* Mo self-diffusion in bulk Mo: rev-vdW-DF2 (remark: the same calculation in r2SCAN missed its lab check) migration barrier of the Mo self-interstitial 0.05 eV